DD-PBE0 on HSE06 geometries predicts that the lithium-gallium pair (Li_i–Ga_Si) in low quartz (SiO2) (charge +1, spin 1/2, about C1 symmetry, nucleus: Li with 4 O at 1.93 to 2.00 Å, 1 Si at 2.59 Å and 1 Ga at 2.63 Å, part of the defect, 3.97 Å from the atom with the most spin) (remark: HSE06, which gave the structure, may spread the hole too far) has a ⁷Li Fermi contact coupling A_iso of -0.15 MHz, a lithium-7 axial hyperfine parameter (A∥ − a_iso)/2 of 0.43 MHz, a CQ(⁷Li) of -0.10 MHz and a net unpaired spin inside the atomic Voronoi polyhedron of 0.000 electrons.
r2SCAN on HSE06 geometries gives the magnesium-lithium pair (Mg_Zn–Li_Zn) in wurtzite ZnO (charge 0, spin 1/2, about Cs symmetry, nucleus: Li with 3 O at 1.88 to 1.89 Å, part of the defect, 2.5 Å from the atom with the most spin) a ⁷Li Fermi contact coupling A_iso of -1.81 MHz, a lithium-7 axial hyperfine parameter (A∥ − a_iso)/2 of 0.69 MHz, a CQ(⁷Li) of -0.32 MHz and a net unpaired spin inside the atomic Voronoi polyhedron of -0.001 electrons.
r2SCAN on HSE06 geometries predicts that the lithium-aluminum pair (Li_Ga–Al_Ga) in wurtzite GaN (charge -1, spin 1/2, about C1 symmetry, nucleus: Li with 3 N at 1.96 to 1.98 Å, part of the defect, 2.45 Å from the atom with the most spin) has a ⁷Li Fermi contact coupling A_iso of -6.69 MHz, a lithium-7 axial hyperfine parameter (A∥ − a_iso)/2 of 2.11 MHz, a CQ(⁷Li) of -0.40 MHz and a net unpaired spin inside the atomic Voronoi polyhedron of 0.014 electrons.
PBEsol on HSE06 geometries predicts that the sodium-lithium pair (Na_Mg–Li_Mg) in rock-salt MgO (charge 0, spin 1, about C2v symmetry, nucleus: Li with 4 O at 1.96 to 2.11 Å, part of the defect, 2.4 Å from the atom with the most spin) (remark: HSE06, which gave the structure, may spread the hole too far) has a ⁷Li Fermi contact coupling A_iso of -1.77 MHz, a lithium-7 axial hyperfine parameter (A∥ − a_iso)/2 of -0.32 MHz, a CQ(⁷Li) of -0.07 MHz and a net unpaired spin inside the atomic Voronoi polyhedron of 0.001 electrons.
DD-PBE0 on HSE06 geometries gives Li on Zn's site next to W on In's site in InGaZnO4 [P2/m] (Ga and Zn ordered in rows, charge 0, spin 1, on the In site with 6 O at a mean 2.19 Å, about C1 symmetry, nucleus: Li with 4 O at 1.96 to 2.05 Å, part of the defect, 3.51 Å from the atom with the most spin) (remark: sensitive to the k-mesh) a ⁷Li Fermi contact coupling A_iso of 0.33 MHz, a lithium-7 axial hyperfine parameter (A∥ − a_iso)/2 of 0.68 MHz, a CQ(⁷Li) of -0.07 MHz and a net unpaired spin inside the atomic Voronoi polyhedron of 0.001 electrons.
PBEsol on HSE06 geometries gives the lithium-carbon pair (Li_Al–C_N) in wurtzite AlN (charge -2, spin 1/2, about C3v symmetry, nucleus: Li with 3 N at 1.99 to 2.00 Å and 1 C at 2.21 Å, part of the defect, 2.21 Å from the atom with the most spin) a ⁷Li Fermi contact coupling A_iso of 7.54 MHz, a lithium-7 axial hyperfine parameter (A∥ − a_iso)/2 of 3.99 MHz, a CQ(⁷Li) of -0.24 MHz and a net unpaired spin inside the atomic Voronoi polyhedron of 0.073 electrons.